Compound & Symmetry & Case & Theory & Remark & Net magnetic moment [μB per atom] \\
\hline
vanadium(III) fluoride & Pnma & (001) slab, 7.8 Å film & HSE06 & - & 0.50 \\
IrNi$_{5}$ & Cm & - & vdW-DF & - & 0.57 \\
Zr2VN3 & Immm & (010) surface, 4.5 Å film & PBEsol & - & 0.20 \\
HfVSe4 & P21/m & sheet, 2 layers & rVV10 & - & 0.19 \\
Hf$_{2}$ZrV$_{2}$Se$_{10}$ & C2/m & two-dimensional crystal, 2 layers & BEEF-vdW & - & 0.15 \\
TaMn & Pm-3m & (110) surface, 8.6 Å film & HISS & - & 0.52 \\
Fe2Ir5Ni2 & C2/m & (110) surface, 10.6 Å film & HISS & not the ground state & 1.23 \\
Rh3Ni & Pm-3m & - & PBEsol & - & 0.47 \\